CCSD(T)//ωB97X-D3(BJ) predicts that the appearance of Cl⁺ from gaseous TeOCl₂ under electron impact (co-products: TeOCl + 2 e⁻) (remark: not checked against measurements) has a 0 K thermochemical threshold energy of 15.54 eV.
harmonic transition-state theory on RPBE//rev-vdW-DF2 gives the reaction CN* → C* + N* on Ni/Si-terminated NiSi(010) (axes b < a < c) a base-10 logarithm of the forward reaction rate constant in s⁻¹ at 200 °C of -6.6, a base-10 logarithm of the forward reaction rate constant in s⁻¹ at 300 °C of -3.2, a base-10 logarithm of the forward reaction rate constant in s⁻¹ at 400 °C of -0.8 and a log10 of the site-normalized backward rate constant in s⁻¹ at unit coverages, 300 °C of -5.5.
DFT (PBEsol) predicts that scandium-doped wurtzite AlN (8.33% of cation sites) (ε = -3% (biaxial), (0001) film, Al₄₄Sc₄N₄₈ SQS supercell, collective wurtzite-to-wurtzite inversion via the layered-hexagonal geometry) has a P_sp (half the switching charge along c) of 144.2 μC/cm2.
RPBE//r2SCAN+rVV10 predicts that the reaction Al* + 3 F* + Ga(NMe2)3(g) → Al vacancy + AlF2(NMe2)(g) + GaF(NMe2)2(g) at a top Al atom (originally bonded to 5 F) on α-AlF3(01-12) at its fivefold site (1.92 nm² cell) (remark: r2SCAN+rVV10 missed its lab check on which materials etch) has a ΔE_overall per atom removed of 3.25 eV.
r2SCAN ΔSCF on r2SCAN+rVV10 geometries predicts that a C atom (in C2H3O2; bonded to 2 O and C) of reacted acetic acid (split into C2H3O2 (on Si) and H (on O)) on dehydrated a-SiO₂ surface carrying free OH groups (1.4 per nm²) alongside strained, exposed Si atoms (at a coverage of 0.69/nm²) (remark: not checked against measurements; one small patch, and a learned potential made the glass; the surface is metastable, as it has a lower form; other products may be lower; less sure, as electrons probably drifted into a level that the hole pulls down) has a C 1s core-level shift with respect to C bound to 2 O and another C in gaseous AcOH of -0.06 eV and a ΔBE_final-state(C 1s) vs. C bonded to 2 O and C in AcOH(g) of -1.02 eV.
r2SCAN+rVV10 predicts that an Al adatom on Al(111) has an adatom–Al bond length (shortest) at the lowest-barrier diffusion transition state of 2.61 angstrom, a saddle-point height over the outermost atom of the clean surface, lowest-energy hopping path of 1.98 angstrom and an unsigned Hirshfeld spin moment of the adatom in the transition state for the easiest hop of 0.00 μB.
rev-vdW-DF2 predicts that a parallel bilayer of WS2 on MoS2 midway between AbA BcB and AbA CaC stacking (sites listed from the bottom up, capitals for anions, layers strained to match, external perpendicular electric field D/ε_0, positive pointing up, clamped ions) (remark: not checked against measurements) has a ΔE relative to AbA BcB stacking at -2 V/nm of 15.80 meV per unit cell, a ΔE relative to AbA BcB stacking at -1 V/nm of 15.54 meV per unit cell, a ΔE relative to AbA BcB stacking at -0.4 V/nm of 15.38 meV per unit cell, a ΔE relative to AbA BcB stacking at 0 V/nm of 15.27 meV per unit cell, a ΔE relative to AbA BcB stacking at 0.4 V/nm of 15.16 meV per unit cell and a ΔE relative to AbA BcB stacking at 1 V/nm of 14.99 meV per unit cell.
PBE0-D3(BJ)/SMD//B3LYP-D4 gives the aqueous cleavage of the Si-O bond of SiF2-O in the ring SiF2O(SiH2O)2 (a cluster model of strained SiO2) by HF with H3O⁺ (extra explicit H2O: 3, etchant: 1 mol/L, preassociated, mechanism: associative) (remark: this method missed its lab check) a largest free energy barrier at 25 °C measured from the reactants or any preceding minimum of 67.3 kJ mol⁻¹ and a common logarithm of the transition-state theory (TST) rate per bond per second with 1 molar pre-associated etchant at 25 °C of 1.0.
DD-RSH-CAM predicts that a Fe-for-W substitution in 2H-tungsten disulphide (remark: this method missed its lab check on levels) has a 0–0 transition energy for hole capture starting from charge state -2 of 1.07 eV, a Franck-Condon shift d_FC for capture of a hole by a center of charge -2 of 0.06 eV, a photoluminescence peak energy for radiative recombination of a valence-band hole with the defect in charge state -2 of 1.01 eV and a spectral width of the emission at T = 300 K (h⁺ capture, initial q = -2) of 0.13 eV.
B3LYP-D4/C-PCM predicts that aqueous Si(NH2)3-NHSi(NH2)3 (before any attack on the bond shown by the dash) has a Si–N(leaving group) distance of 1.728 angstrom.
RPBE//rev-vdW-DF2 predicts that scission of surface-bound CH₃C(CH₃)CH₃ into surface-bound CH₃CCH₃ and CH₃ on the N/Ti termination of TiN(100) has an activation energy (E_a) relative to the adsorbed reactant state of 2.15 eV.
HISS gives C on O's site in monoclinic HfO2 (P21/c) (on the O site with 4 Hf neighbours at a mean 2.20 Å, net spin 0 μB at charge 0 and 1 μB at charge -1) (remark: one charge is never the lowest (negative U); a lower electronic state was found; other motions may carry the capture; the carrier changes its orbital on the way; one vibration describes it poorly; the host also self-traps holes; from an extrapolated curve; such barriers missed their lab check, and real ones can be far lower) an E_b (Marcus), hole capture, q = -1 of 0.02 eV.
detailed balance with unit sticking on r2SCAN+rVV10//rev-vdW-DF2 gives cyclo[CH₂CH₂CH₂CH₂CH₂CH₂CHCH]* on Pt(111) (remark: the same calculation in rev-vdW-DF2 missed its lab check on binding energies) a log10 of the desorption rate constant in s⁻¹ at 200 °C of -4.3, a log10 of the desorption rate constant in s⁻¹ at 300 °C of -0.4 and a log10 of the desorption rate constant in s⁻¹ at 400 °C of 2.4.
ωB97M-V//r2SCAN+rVV10 predicts that the reaction Cd* + 2 F* + CH4(g) → Cd vacancy + CdF(CH3)(g) + HF(g) at a top Cd atom (originally bonded to 7 F) on CdF₂ (111) surface (1.50 nm² surface cell) (remark: r2SCAN+rVV10 missed its lab check on which materials etch) has a ΔE_overall per atom removed of 5.15 eV.
r2SCAN+rVV10 predicts that the antipolar Pbca phase of ZrO₂ with 6.25% cation-site Ga and 3.12% anion-site F substitution (cell and ions relaxed to zero stress, single Zr₃₀Ga₂O₆₂F₂ SQS cell) (remark: not checked against measurements) has a calculated E_g (counting any defect levels) of 4.15 eV.
PBEsol ΔSCF on r2SCAN+rVV10 geometries gives an O atom (bonded to C, and to 2 W of the surface) of intact adsorbed EtCOOH on bare W(110) (coverage 0.88 per nm²) (remark: its lab check passed, but had no case like this) an O 1s binding energy (referenced to the Fermi level, calibrated to one measured line) of 531.79 eV.
ωB97X-D3(BJ) predicts that the transition state of the gas-phase ligand exchange Ir(hfac)(CO)2 + AlH3 → IrH(CO)2 + AlH2(hfac) (singlet path, step 2 of 2; hfac: hexafluoroacetylacetonate) has an imaginary frequency magnitude of 68 cm⁻¹, a bond length d_Ir–Al of the additional bond between the two reacting species of 2.83 angstrom, a Mayer bond index of the additional Ir–Al bond joining the two reactants of 0.26 and a Hirshfeld charge of the first reactant fragment of 0.05 e.
ωB97M-V//ωB97X-D3(BJ) predicts that the gas-phase dissociation CF2I2⁺ (rearranged) → CF2I + I⁺ (remark: not checked against measurements) has a dissociation energy at 0 K of 2.76 eV.
DFT (PBEsol) predicts that CMo₃Re₂ (P4₁32, No. 213) (r²SCAN geometry) has a ballistic conductance per unit area across the (001) plane of 0.404 ×10¹⁵ S/m², a ballistic conductance per unit area across the (110) plane of 0.382 ×10¹⁵ S/m² and a ballistic conductance per unit area across the (111) plane of 0.385 ×10¹⁵ S/m².
RPBE//r2SCAN+rVV10 predicts that the reaction C2H5S* → C2H5* + S* at a full inhibitor layer of ethanethiol (bound by EtSH → C2H5S* + ½ H2; 6.1 per nm²) on clean (111) surface of copper (1.48 nm² supercell) (remark: r2SCAN+rVV10 missed its lab check on layers' densities and losses; a higher saddle may lie on the way; a surface atom is also pulled from its site) has an activation energy of 1.17 eV.
r2SCAN meta-GGA gives an O atom (neighbours In at 2.03 Å (which has 5 O), In at 2.09 Å (6 O), In at 2.16 Å (4 O); 3.35 Å from the defect) at an O vacancy (charge 0; the missing O was bonded to 3 In and 1 Ga; nearest metals In at 1.7 Å, Ga at 1.8 Å, In at 2.4 Å, In at 2.6 Å and Zn at 3.3 Å) in amorphous InGaZnO4 of low density (5.53 g/cm³) (remark: not checked against measurements; a learned potential made the glass; with the core hole its sign may differ) an initial-state contribution to the O 1s binding energy shift from the average over O atoms in the defect-free film of -0.71 eV and an initial-state O 1s core-level binding energy shift relative to the same atom in the defect-free structure of -0.32 eV.
LAK on r2SCAN geometries gives a Ga atom (bonded to 5 O; 4.00 Å from the defect) at interstitial H (charge -1; as a hydroxyl; nearest metals Ga at 2.5 Å, In at 2.7 Å, Ga at 2.8 Å, In at 3.1 Å and Ga at 3.3 Å) in amorphous In-Ga oxide (In:Ga = 1:1) (remark: such values missed their lab check; a learned potential made the glass; it may ionize in a larger cell; metals trap two of the electrons, and in HSE06 such forms are almost never as stable as charge +1; includes a lasting rearrangement of the glass) a quadrupole interaction constant C_Q of the ⁷¹Ga nucleus of -8.3 MHz.
rev-vdW-DF2//r2SCAN+rVV10 gives the reaction H2O(g) → OH* + H* (dissociative adsorption) at neighbouring atoms of two dimers in one row (bare Si and bare Si) on 2×1 reconstruction of the clean Si(001) surface (2.36 nm² surface cell) (remark: not checked against measurements; the path was followed in a higher electronic state) an energy of reaction, from isolated reactants to product of -2.14 eV.
r2SCAN meta-GGA gives As substituting for Si at the coincidence interface of tetragonal MoSi2(110) with Si-terminated 3C-SiC(111) (area per solute 0.71 nm², supercell with 4:9 surface cells, rotation angle 0.1°, in-plane strains in SiC of -2% and -2.3%) (remark: this method missed its lab check; an idealized interface, with no sites tried inside the SiC) a change in Griffith work of interfacial separation per solute atom (Rice-Wang, negative if embrittling), solute on the MoSi₂ fracture surface of -0.06 eV and a W_sep(segregated) − W_sep(clean) per unit area, solute on the MoSi₂ fracture surface of -0.01 J/m².
PBEsol ΔSCF on r2SCAN+rVV10 geometries predicts that an O atom (in C2H5O3Zn; bonded to 2 O) of the adsorbed product of the step O-ZnEt* + O3 → O-Zn(OOOEt)* (earlier: ZnEt2 binds at O-H and loses Et as C2H6) on hydroxylated (0001) surface of wurtzite ZnO with 5.6 bridging OH groups per nm² (at a coverage of 0.92/nm²) (remark: its lab check passed, but had no case like this; the slab has an unscreened polarization field; the slab's own field lowers the top's lines by roughly 0.2 eV against the substrate's; the product may have lower forms; less sure, as electrons probably drifted into a level that the hole pulls down) has an O 1s binding energy (referenced to the vacuum level of the adsorbate-free surface, calibrated to one measured line) of 537.34 eV and a ΔE_B(O 1s) relative to the substrate line of 3.81 eV.
HSE06 hybrid DFT gives silicon-doped wurtzite Al₀.₇₅Sc₀.₂₅N (6.25% of the cation sites) with 2.08% compensating cation vacancies (cell and ions relaxed to zero stress, single Al₃₂Sc₁₂Si₃N₄₈ SQS cell) (remark: the same calculation in r2SCAN+rVV10 missed its lab check) an electromechanical coupling factor kt² of 16.3 %.
HSE06 on r2SCAN geometries predicts that an O atom (neighbours Ga at 1.83 Å (which has 4 O), Zn at 1.97 Å (6 O), In at 2.08 Å (4 O); 3.33 Å from the defect) at an O vacancy (charge +1; the missing O was bonded to 1 In, 1 Ga and 1 Zn; nearest metals In at 2.0 Å, Ga at 2.1 Å, Zn at 2.2 Å, Ga at 3.3 Å and Ga at 3.7 Å) in amorphous In-Ga-Zn oxide (In:Ga:Zn = 1:4:1) (remark: a learned potential made the glass; this form is never the stable one in HSE06) has a s contribution to the local spin moment in the PAW sphere of 0.005 electrons and an atomic p spin population (PAW sphere) of 0.045 electrons.
r2SCAN+rVV10//rev-vdW-DF2 gives H2 adsorbed on Ru(0001) precovered with 2.0 tmm per nm² (1.02 nm² cell, tmm: trimethylenemethane) (remark: the same calculation in rev-vdW-DF2 missed its lab check on clean surfaces) an adsorption energy ΔE_ads (exothermic negative) of -0.57 eV.
rev-vdW-DF2 gives Al(CH3CH(CH2)CH3)2(CH3) adsorbed on Al-terminated γ-TiAl(110) (remark: this method missed its lab check on binding energies) a harmonic-oscillator adsorption free energy at 10 Pa, 200 °C of 0.35 eV, a harmonic-oscillator adsorption free energy at 10 Pa, 300 °C of 0.67 eV and a harmonic-oscillator adsorption free energy at 10 Pa, 400 °C of 0.98 eV.
ωB97M-V/SMD//B3LYP-D4 gives the aqueous cleavage of the Zn-O bond of Zn(OH)(H2O)2-OIn(OH)2(H2O) (a cluster model of an oxide of In, Ga, Zn or Sn, such as IGZO or ITO) by oxalic acid (3 additional explicit H₂O, etchant at 1 mol L⁻¹, path starting with binding of the new group at the metal center) (remark: this method missed its lab check; rough, as its top isn't a saddle; the metal has fewer neighbors than in many solids, so may react far more easily than its film; the metal may hold too few waters; ωB97M-V's barriers on metals are below measured ones; forms with a further bridge, which can be much lower, were left out) a largest free energy barrier at 25 °C measured from the reactants or any preceding minimum of 43.2 kJ mol⁻¹ and a log10(k_Eyring/s⁻¹) per bond at 25 °C with 1 mol/L etchant of 5.2.
DFT (PBEsol) predicts that h-BN-like Al₀.₇₅Sc₀.₂₅N with 16.7% Ga substitution on the cation sublattice, layers constrained to be planar (in-plane lattice fixed to that of wurtzite (0001) at -3% biaxial strain, one Al₂₈Sc₁₂Ga₈N₄₈ special quasirandom structure) (remark: the same calculation in HSE06 missed its lab check) has a calculated E_g (counting any defect levels) of 2.09 eV.
r2SCAN+rVV10//rev-vdW-DF2 predicts that the bimolecular surface step on Al/Ni-terminated NiAl(110) that takes Ni(tmeda)Cl₂* + AlCl₃* to Ni(tmeda)Cl* + AlCl₄* (tmeda: tetramethylethylenediamine) (remark: this method puts whole depositions too far uphill) has a ΔE_r (each adsorbed species calculated separately) of -0.14 eV.